Computed values

| compound | space group | system | functional | remark | result | lab value |
|---|---|---|---|---|---|---|
| NbWRuNi | P-1, triclinic | - | vdW-DF2 | - | computed band gap 0.0 eV | - |
| Hf₃TiIn | Imm2, orthorhombic | - | r²SCAN | - | ΔE_f -0.1 eV per atom | - |
| YPt₃P | P4mm, tetragonal | - | HSE06 | doubtful: it includes the strain energy of another functional's geometry | ΔE_f -1.2 eV per atom | - |
| Mg₅Se₂Te₃ | I-4m2, tetragonal | - | HSE06 | - | second-order elastic constant C33 49.78 GPa; second-order elastic constant C44 20.42 GPa; polycrystalline Poisson's ratio ν (Hill average) 0.341; longitudinal wave velocity of the polycrystalline aggregate 4.113 km/s; shear sound speed (polycrystalline) 2.020 km/s; Debye temperature (elastic) 215.9 K | - |
| BeInAlTe₂Se₂ | C2, monoclinic | - | r²SCAN | - | directional harmonic mean hole mass ⟨1/m_h*⟩⁻¹ 0.391 m_0; Voigt–Reuss–Hill shear modulus 23.83 GPa; Hill Young's modulus E_H 59.91 GPa; max. Γ phonon freq. (computed cell) 460.9 cm^-1; formation energy referenced to the I-4 phases of BeInAlSe₄ and BeInAlTe₄ 15.53 meV atom⁻¹; polycrystalline Poisson's ratio ν (Hill average) 0.257 | - |
| 2H-SnS₂ | - | -3% uniaxial strain parallel to [1-100] | r2SCAN+D3(BJ) | - | strain energy per atom 8.519 meV atom⁻¹; uniaxial stress (tension positive) -3.941 GPa | - |
| MoFeCoPb | F-43m, cubic | - | HSE06 | doubtful | average volume per atom 16 Å³/atom | - |
| HfZrMo₂Si₂ | Cm, monoclinic | - | HSE06 | - | computed band gap 0.0 eV | - |
| Nb3Sb | Pm-3n | at 4 GPa | OFR2 | - | computed band gap 0.0 eV | Nb3Sb (A15, Pm-3n) at ambient pressure: band gap = 0 eV (a metal, no gap) |
| Na2ZnGeSeS3 | Cm | - | r²SCAN | without LO-TO splitting | highest phonon wavenumber at q = 0 (without LO–TO splitting) 383 cm^-1 | - |
| Nb₂Ni₃RhAl₆ | I4mm, tetragonal | P = 5 GPa | r²SCAN | without LO-TO splitting | highest phonon wavenumber at q = 0 (without LO–TO splitting) 385 cm^-1 | - |
| InAl₃AsSb₃ | R3m, rhombohedral | - | r²SCAN | - | computed band gap 0.8 eV | - |
| RbCaH₂F | P4/mmm, tetragonal | +0.8% uniaxial strain parallel to [100] | r²SCAN | - | cell length c 4.459 Å; D_calc 2.686 g/cm^3; average nearest-neighbor distance 2.426 Å; minimum first-shell coordination distance d_min of Ca 2.229 Å; maximum first-shell Ca–neighbour separation r_max 2.264 Å; average strain perpendicular to the loading direction -0.096 % | - |
| RbFeO₆Cl | P312, trigonal | - | LDA+U | - | net magnetic moment μ 0.2 Bohr magnetons per atom | - |
| ZrAuCu₄ | F-43m, cubic | ε_biax = +1.6% in the (111) plane | GGA-PBEsol | - | DOS near E_F (about ±0.2 eV) 0.561 states/eV per atom; strain energy per atom 6.480 meV atom⁻¹; average in-plane stress (tensile positive) 4.538 GPa | - |
| TiRuRhSn | F-43m, cubic | - | HSE06 | - | computed band gap 0.0 eV | - |
| NaTlSeTe | I2₁2₁2₁, orthorhombic | - | GGA-PBEsol | without LO-TO splitting | highest phonon wavenumber at q = 0 (without LO–TO splitting) 184 cm^-1 | - |
| In₂NSb | R3m, rhombohedral | - | HSE06 | - | computed band gap 0.0 eV | - |
| HfW₂O₈ | P-3m1, trigonal | (0001) plane strained biaxially by +1.6%, remaining dimensions unchanged | r2SCAN+D3(BJ)-ATM+SOC | - | strain energy per atom 4.772 meV atom⁻¹; average in-plane stress (tensile positive) 2.896 GPa | - |
| Ta₃Mo₄ | R3m, rhombohedral | - | HSE06 | - | computed band gap 0.0 eV | - |
| CaRuSn | P4/nmm, tetragonal | - | HSE12s | - | computed band gap 0.0 eV | - |
| V₄SiTe₈ | F-43m, cubic | - | PBEsol+SOC | - | net magnetic moment μ 0.3 Bohr magnetons per atom | - |
| NbZrTa2Ge2 | I4mm | - | HSE12s | - | average volume per atom 18 Å³/atom | - |
| La₆P₄TeSe | C2/m, monoclinic | - | r²SCAN | - | average volume per atom 29 Å³/atom | - |
| TaMo2N3 | Amm2 | - | GGA-PBEsol | without LO-TO splitting | highest phonon wavenumber at q = 0 (without LO–TO splitting) 599 cm^-1 | - |
| Al₃B₂As₅ | R3m, rhombohedral | (10-10) plane strained biaxially by +2.4%, remaining dimensions unchanged | HSE06 | - | computed direct band gap 1.115 eV; strain energy per atom 15.28 meV atom⁻¹; average in-plane stress (tensile positive) 5.063 GPa | - |
| Rh₂SnPb₃ | Pn-3m, cubic | - | r²SCAN | - | max. Γ phonon freq. (computed cell) 144.2 cm^-1 | - |
| CaSnSe₂ | R-3m, rhombohedral | - | r2SCAN0 | - | computed direct band gap 2.237 eV | - |
| AuIrS2 | R-3m | +1% uniaxial strain along [0001] | r²SCAN | - | average volume per atom 19 Å³/atom | - |
| Hf₂TiS₃Se₃ | P3m1, trigonal | - | r2SCAN+rVV10 | - | directional harmonic mean hole mass ⟨1/m_h*⟩⁻¹ 0.212 m_0; Voigt–Reuss–Hill shear modulus 26.14 GPa; Hill Young's modulus E_H 63.59 GPa; second-order elastic constant C11 137.6 GPa; second-order elastic constant C12 28.44 GPa | - |
| CsScO₂ | P4/nmm, tetragonal | in the unit cell of RbScO₂ | vdW-DF-cx | - | computed band gap 3.2 eV | - |
| YPdAu₄ | F-43m, cubic | - | r²SCAN | - | average volume per atom 19 Å³/atom | - |